two-layer HfSSe on HfSe$_2$ heterostructure in the AbC AcB stacking, with S-Hf-Se sequence from the bottom in the top layer, anion positions in capital letters, lowest plane first, strained to remove the lattice mismatch by r²SCAN+rVV10 (remark: not checked against measurements) → valence band maximum relative to the vacuum above (at Γ) -5.843 eV, share of the valence band maximum on layer 1 from the bottom 99 %, share of the valence band maximum on layer 2 from the bottom 1 %, conduction band minimum relative to the vacuum above (at M) -5.035 eV, share of the conduction band minimum on layer 1 from the bottom 70 %, share of the conduction band minimum on layer 2 from the bottom 30 %
two-layer PtSSe on PtSe$_2$ heterostructure in the AbC AcB stacking, with Se-Pt-S sequence from the bottom in the top layer, anion positions in capital letters, lowest plane first, strained to remove the lattice mismatch by r²SCAN+rVV10 (remark: not checked against measurements) → valence band maximum relative to the vacuum above (at 0.24 of the way from Γ to K) -6.201 eV, share of the valence band maximum on layer 1 from the bottom 59 %, share of the valence band maximum on layer 2 from the bottom 41 %, conduction band minimum relative to the vacuum above (at 0.50 of the way from Γ to M) -5.154 eV, share of the conduction band minimum on layer 1 from the bottom 50 %, share of the conduction band minimum on layer 2 from the bottom 50 %
bilayer of H-MoSTe (S-Mo-Te from the bottom) on H-MoSTe (Te-Mo-S from the bottom) in AbA BaB stacking, bottom-up stacking notation, uppercase anions by rev-vdW-DF2 with spin-orbit coupling (remark: not checked against measurements) → valence band maximum relative to the vacuum above (at Γ) -3.924 eV, share of the valence band maximum on layer 1 from the bottom 50 %, share of the valence band maximum on layer 2 from the bottom 50 %, conduction band minimum relative to the vacuum above (at 0.56 of the way from Γ to K) -3.591 eV, share of the conduction band minimum on layer 1 from the bottom 50 %, share of the conduction band minimum on layer 2 from the bottom 50 %
a bilayer of GaSe-type GaInS2 (S-Ga-In-S from the bottom) on SnSe2 in AbC BccB stacking, sites lettered from the bottom, anions in capitals, strained to a common lattice by LDA (remark: not checked against measurements) → valence band maximum relative to the vacuum above -6.232 eV, conduction band minimum relative to the vacuum above -5.652 eV
bilayer of HfSSe (S-Hf-Se from the bottom) in AbC BaC stacking, bottom-up stacking notation, uppercase anions by rev-vdW-DF2 (remark: not checked against measurements) → valence band maximum relative to the vacuum above -5.909 eV, conduction band minimum relative to the vacuum above -5.270 eV
bilayer of GaSe-type Ga2SSe (S-Ga-Ga-Se from the bottom) on HfS2 in AbC AbbA stacking, anion positions in capital letters, lowest plane first, strained to remove the lattice mismatch by LDA (remark: not checked against measurements) → valence band maximum relative to the vacuum above -5.953 eV, conduction band minimum relative to the vacuum above -5.198 eV
bilayer of SnSSe (S-Sn-Se from the bottom) in AbC AcB stacking, bottom-up stacking notation, uppercase anions by LDA (remark: not checked against measurements) → valence band maximum relative to the vacuum above -5.935 eV, conduction band minimum relative to the vacuum above -5.359 eV
heterostructure of monolayer SnSe$_2$ on polar monolayer CuBiP$_2$Se$_6$, SnSe$_2$(√3×√3)/polar layer(1×1), interlayer twist 30°, polar layer strained to commensurability, its Cu side at the interface, its dipole toward the interface by optB86b-vdW (remark: not checked against measurements) → valence band maximum relative to the vacuum above -5.870 eV, conduction band minimum relative to the vacuum above -5.352 eV